Computed values

| Formula | Case | Functional | Remark | Result |
|---|---|---|---|---|
| regular As-As bond with an added F atom near the Al₂O₃/As-terminated GaAs(001) interface | 1.0 Å below the upper Al₂O₃/As-terminated GaAs(001) interface (interface 1), in the GaAs | DFT-r2SCAN | one site in one model; the passivant doesn't stay bonded at the defect; the defect moves or rebonds away from this site; includes a wider rearrangement of the stack; not checked against measurements | E_pass (vs. F₂ molecules, EF at GaAs midgap, exothermic if negative) -4.55 eV; reaction energy for defect + HF → passivated defect + 1/2 H₂ (negative if exothermic), Fermi level at midgap of GaAs -1.73 eV |
| Si dangling bond (backed by three Si) with added F near the interface of SiO2 on Si0.75Ge0.25(001) strained to Si | 0.8 Å from interface 2 on the Si₀.₇₅Ge₀.₂₅ side | DFT-HSE06 | one site in one model; the site was built around H, so may be tight; a lower structure may be missing; not checked against measurements | E_pass (vs. F₂ molecules, EF at Si₀.₇₅Ge₀.₂₅ midgap, exothermic if negative) -4.72 eV; reaction energy for defect + HF → passivated defect + 1/2 H₂ (negative if exothermic), Fermi level at midgap of Si₀.₇₅Ge₀.₂₅ -1.81 eV |
| N vacancy plus F close to the interface between Si₃N₄ and a polar face of Al₀.₂₅Ga₀.₇₅N | d = 1.2 Å into a-Si₃N₄ from the metal-polar (0001) Al₀.₂₅Ga₀.₇₅N interface (#1) | HISS | one site in one model; not checked against measurements | E_pass (vs. F₂ molecules, EF at Al₀.₂₅Ga₀.₇₅N midgap, exothermic if negative) -4.97 eV; reaction energy for defect + HF → passivated defect + 1/2 H₂ (negative if exothermic), Fermi level at midgap of Al₀.₂₅Ga₀.₇₅N -1.93 eV |
| V_O with added F near the a-ZrO₂/a-Al₂O₃ interface | 0.1 Å into the a-Al₂O₃ from interface 1 | HISS | one site in one model; includes a wider rearrangement of the stack; a lower structure may be missing; not checked against measurements | reaction energy of passivation with F₂ as the atomic reservoir, EF at midgap of amorphous ZrO₂ (negative if exothermic) -4.26 eV; passivation reaction energy with HF as source and 1/2 H₂ as by-product, EF at mid-gap of amorphous ZrO₂ (negative if exothermic) -1.22 eV |